isolated system of one neutral zinc atom and one neutral cesium atom, in the lowest electronic state located by scalar-relativistic r2SCAN → highest occupied orbital energy (0.7 Å apart) -2.75 eV, highest occupied orbital energy (0.8 Å apart) -2.45 eV, highest occupied orbital energy (0.9 Å apart) -2.43 eV, highest occupied orbital energy (1 Å apart) -2.49 eV, highest occupied orbital energy (1.1 Å apart) -2.57 eV, highest occupied orbital energy (1.2 Å apart) -2.61 eV
CH₃NH₂* → CH₃NH* + H* on the Si-terminated tetragonal WSi₂(112) surface by RPBE//rev-vdW-DF2 (remark: not checked against measurements) → reaction energy (each species adsorbed separately) -0.58 eV
wz-GaN with a cation-site Sc concentration of 20.8%, cell and ions relaxed to zero stress, single Ga₃₈Sc₁₀N₄₈ SQS cell by r2SCAN+rVV10 (remark: not checked against measurements) → longitudinal sound speed along c at open circuit 7.51 km/s
bond cleavage in gaseous GaH₂(OH)⁻ yielding GaH(OH)⁻ and a neutral H atom by ωB97M-V//ωB97X-D3(BJ) (remark: not checked against measurements) → dissociation energy at 0 K 2.01 eV
single Bi atom on freestanding pristine graphene by HSE06+rVV10 on r2SCAN+rVV10 geometries (remark: the same calculation in r2SCAN+rVV10 missed its lab check) → binding energy (at its deepest site, against the free atom, positive if bound) 0.20 eV, energy relative to the free atom (at the transition state for passing through) 14.06 eV
clean Si₀.₂₅Ge₀.₇₅(001) surface with (2×1) periodicity, reaction AsH3(g) → AsH2* + H* (dissociative adsorption) at the two atoms of one dimer (bare Si and bare Si), in-plane supercell area 2.51 nm² by RPBE//r2SCAN+rVV10 (remark: r2SCAN+rVV10 missed its lab check on barriers; one random arrangement of the alloy) → activation barrier (from the adsorbed state) 0.56 eV, transition-state energy (relative to the separated reactants) 0.18 eV, reverse barrier 1.97 eV
CH₃C(N)NH* → CH₃C(N)N* + H* on Al/Co-terminated CoAl(110) by optB88-vdW//rev-vdW-DF2 (remark: the same calculation in rev-vdW-DF2 missed its lab check) → activation barrier from the adsorbed reactant 0.96 eV
bare β-Si3N4(0001), O atom (in C2H5O; bonded to C, and to Si of the surface) of reacted EtOH (split into C2H5O (on Si) and H (on N)), coverage 0.67 per nm² by PBEsol ΔSCF on r2SCAN+rVV10 geometries (remark: not checked against measurements; the surface is metastable, as it has a lower form; other products may be lower) → core-level O 1s binding-energy shift (relative to O bonded to H and C in gaseous EtOH) -1.60 eV